Calculated properties

optB88-vdW gives Ba2CoB2O6 (R-3m) (+3.6% (0001) biaxial strain) a magnetization M of 0.27 μB per atom.
rVV10 gives NiOBr (Pmmn) (keeping the TiOBr lattice) a magnetization M of 0.30 μB per atom.